Calculated properties

Formula, Space group, Method, Remark, Mixing energy relative to LaY3Hf4O14 and LaY3Zr4O14 in the R-3m structure [meV per atom]
Zr2Hf2Y3LaO14, C2/m, PBE0, doubtful: it includes the strain energy of another functional's geometry, -0.065